First-principles data

Crystal; Space group; Case; Theory; Remark; Result
In3AlO; Pm-3m; -; mBEEF; -; formation energy per atom -0.07 eV/atom
KCN; R3m; at 10 GPa; PBEsol; -; atomic volume 14.3 Å^3/atom
Zr3Ta5N6; C2/m, monoclinic; -; PET-OMat-S (machine-learned potential); without LO-TO splitting; maximum zone-center phonon frequency (no LO-TO splitting) 600 cm^-1
Cd4SSe2Te; P-4m2; +0.5% uniaxial strain along [001]; r2SCAN; -; average electron effective mass 0.10 mₑ
In3B2SbAs4; Imm2; -3.6% uniaxial strain along [100], other dimensions held; PBEsol; -; "electronic DOS in a window of about ±0.2 eV centered on the Fermi energy 0.175 states/eV per atom; stress along the uniaxial loading direction (positive for tension) -3.921 GPa"
La4Ti3O12; R-3, rhombohedral; -3% (11-20) biaxial strain, out-of-plane dimension fixed; PBEsol; -; average electron effective mass 1.17 mₑ
Fe5Pt6Co; Cmmm, orthorhombic; -; PBEsol+DMFT; -; "largest lasting magnetic moment of any d shell in the paramagnetic regime 2.745 μ_B; instantaneous d-shell moment (maximum over sites) 2.925 μ_B"
C5H4N2O2; P21/m; at 1 GPa; HSE06+D3(BJ); -; theoretical band gap 4.34 eV